## one Pt atom on free-standing monolayer 1H-MoS2 with two S vacancies, one in each face and as close as they can be, at 6% biaxial tension, at its deepest site
r2SCAN+rVV10 results
distance of the atom from the monolayer mid-plane: 0.00 Å
q_Bader(Pt): -0.84 e
nearest-neighbor Pt–Mo distance: 2.38 Å

## single Sn atom on freestanding 1T-SnS2 monolayer with two S vacancies at nearest sites on opposite faces, where it lands
r2SCAN+rVV10 results
remark: this method missed its lab check
distance of the atom from the monolayer mid-plane: 2.47 Å

## single Zn atom on defective monolayer h-BN (free-standing, 4-atom vacancy: one B and its three first neighbours), at the transition state for passing through
r2SCAN+rVV10 results
distance of the atom from the monolayer mid-plane: 0.00 Å
q_Bader(Zn): 0.38 e
Hirshfeld atomic spin moment, Zn: 0.00 μ_B
total magnetic moment: 0 μ_B
nearest-neighbor Zn–B distance: 2.38 Å
energy penalty for distorting the sheet: 0.58 eV

## single Mo atom on freestanding pristine monolayer 1H-MoTe2, where it lands
r2SCAN+rVV10 results
remark: this method missed its lab check
distance of the atom from the monolayer mid-plane: 3.69 Å

## single rhodium atom on free-standing monolayer 1H-MoS2 with O in place of both S atoms of one column, where it lands
r2SCAN+rVV10 results
remark: this method missed its lab check
distance of the atom from the monolayer mid-plane: 2.65 Å

## single Rh atom on defective monolayer h-BN (free-standing, 4-atom vacancy: one N and its three first neighbours), where it lands
r2SCAN+rVV10 results
remark: this method missed its lab check
distance of the atom from the monolayer mid-plane: 0.02 Å

## single Sb atom on freestanding pristine monolayer 1H-MoSe2, at the transition state for passing through
r2SCAN+rVV10 results
distance of the atom from the monolayer mid-plane: 0.02 Å
q_Bader(Sb): 0.62 e
Hirshfeld atomic spin moment, Sb: 0.02 μ_B
total magnetic moment: 1 μ_B
nearest-neighbor Sb–Se distance: 2.50 Å
nearest-neighbor Sb–Mo distance: 2.51 Å

## single Ir adatom on free-standing monolayer h-BN containing a B monovacancy with its 3 edge atoms substituted by O, where it lands
r2SCAN+rVV10 results
remark: this method missed its lab check
distance of the atom from the monolayer mid-plane: 0.74 Å